compound	functional	remark	result
single Mo adatom on the Ta(110) surface alloy with 25 at.% Mg in the outermost layer	r2SCAN+rVV10	not checked against measurements; the search for paths was incomplete; the adatom is metastable, as it's lower once it enters or rearranges the surface; a saddle lies slightly off the traced path; the added element's arrangement is assumed	hopping diffusion barrier in the easiest direction 1.529 eV; barrier for exchange with a surface atom 0.802 eV
single W adatom on the W_0.75Ta_0.25 surface alloy on W(110) (alloyed in the top layer only)	RPBE	not checked against measurements; the added element's arrangement is assumed	hopping diffusion barrier in the easiest direction 1.533 eV
single Ru adatom on the Cu(100) surface alloy with 25 at.% Zr in the outermost layer	r2SCAN+rVV10	not checked against measurements; a lower route may have been missed; a lower site may have been missed; the adatom is metastable, as it's lower once it enters or rearranges the surface; it may sink or react before it hops; probably depends on the cell's size; the added element's arrangement is assumed	hopping diffusion barrier in the easiest direction 0.557 eV; barrier for exchange with a surface atom 0.093 eV
single Cu adatom on the Ru(0001) surface alloy with 25 at.% Al in the outermost layer	GGA-PBEsol	not checked against measurements; the added element's arrangement is assumed	hopping diffusion barrier in the easiest direction 0.325 eV
a single F adatom on Mo(110)	r2SCAN+rVV10	this method missed its lab check on barriers	hopping diffusion barrier in the easiest direction 0.062 eV; hopping diffusion barrier in the second easiest direction 0.290 eV
a single Cu adatom on Ir(111) with a quarter monolayer of S	GGA-PBEsol	not checked against measurements; the added element's arrangement is assumed	hopping diffusion barrier in the easiest direction 0.287 eV
single Zn adatom on Si(111), with one CH3 on each top Si atom	rev-vdW-DF2	the same calculation in r2SCAN+rVV10 missed its lab check on barriers	hopping diffusion barrier in the easiest direction 0.004 eV